## rocksalt magnesium monoxide, copper-for-magnesium substitution (CuMg), charge 0, spin 1/2, about D4h symmetry, nucleus: Mg with 6 O at 2.06 to 2.11 Å, 4.22 Å from the atom with the most spin, mean of 4 alike
PBEsol on HSE06 geometries results
remark: the isotropic part lacks core polarization
isotropic ²⁵Mg hyperfine coupling a: -0.64 MHz
axial ²⁵Mg hyperfine coupling b (A∥ = a + 2b): -0.15 MHz